Simulation summary

[r2SCAN+rVV10] ZrCl4/AlN(10-10), clean surface, coverage 1.08 per nm², intact: distortion energy of the surface on adsorption = 2.53 eV, distortion energy of the adsorbate, E_dist,ads = 4.69 eV, interaction energy (E_int) of the distorted fragments, adsorbate and surface = -12.59 eV, adsorption energy contribution from nonlocal vdW correlation = -0.64 eV, zero-point energy change upon adsorption (ΔZPE) = 0.04 eV, maximum adsorbate vibrational wavenumber (harmonic approximation) = 448 1/cm
[HSE06 on r2SCAN geometries] reduced-density amorphous InGaZnO4 (ρ = 4.75 g cm⁻³), O atom (bonded to 1 Ga and 2 Zn; 3.92 Å from the defect) at interstitial H (charge -1; as H on metal; nearest metals Zn at 1.7 Å, In at 1.8 Å, Zn at 2.9 Å, In at 3.2 Å and Ga at 3.3 Å) (remark: such values missed their lab check; a learned potential made the glass; usually not the lowest form at this charge): ¹⁷O C_Q = 5.21 MHz
[DFT-r2SCAN] SiC in P63mc, Si vacancy at the Si core of the basal 90° Shockley partial, 4H polytype, Burgers vector 1/3⟨1-100⟩, line along ⟨11-20⟩, glide plane (0001), core structure: glide set, with the double-period reconstruction, one defect per 12.3 Å of line (remark: a neighbour fills the vacancy at the core or in the bulk): distance from the dislocation core center to the most stable site, q = +1 = 0.7 Å
[r2SCAN on r2SCAN+rVV10 geometries] amorphous silicon oxycarbide with 9% C and no H (modelled as Si42C10O64), one CO2 molecule, at one cell's lowest site, centred 2.97 Å from the nearest atom of the undisturbed glass, closest contact O to O 2.96 Å (remark: not checked against measurements; the glass is a bond-switching model; for the intact gas, which may also react with the glass): solution energy (relative to the free gas, negative if bound) = -0.15 eV
[scalar-relativistic MP2] free pair of neutral rhodium and lanthanum atoms, lowest electronic state found, relative to the separate atoms (remark: not checked against measurements): two-body interaction energy at 1.3 Å separation = 53.32 eV, two-body interaction energy at 1.4 Å separation = 29.46 eV
[RPBE ΔSCF on r2SCAN+rVV10 geometries] Ir(111) with one fcc-bound O atom per four top-layer Ir atoms (2×2 periodicity), Br atom (bonded to Br) of intact adsorbed Br2, coverage 0.98 per nm² (remark: not checked against measurements; at best metastable, as a reacted form is lower): Br 3d5/2 XPS BE shift (ref. Br bonded to Br in Br2 gas, adsorbate-free surface WF added) = -4.97 eV
[PBEsol on r2SCAN+rVV10 geometries] unsupported (110) nanosheet of 16 cation layers taken from cubic rock-salt ZnO (Fm-3m), bare (remark: not checked against measurements): γ_surf (mean of both faces) = 1.61 J/m^2, relative energy (bulk P63mc wurtzite taken as zero) = 387.2 meV per cation, energy of the crystal that it was cut from relative to the bulk wurtzite (P63mc) phase = 226.5 meV per cation, absolute value of the vacuum-level discontinuity across the film = 0.00 eV
[r2SCAN+rVV10] tetragonal (P42/nmc) ZrO2 with Sr on 3.12% of the cation sites and compensating vacancies on 1.56% of the O sites, clamped to the polar phase's (111) plane at -2% biaxial strain, in its own lowest orientation, one quasi-random Zr31SrO63 cell: ECN of Sr = 7.2, average bond length lav of Sr = 2.473 Å, ECN of Zr = 6.6, average bond length lav of Zr = 2.144 Å, ECN of O = 3.3, average bond length lav of O = 2.147 Å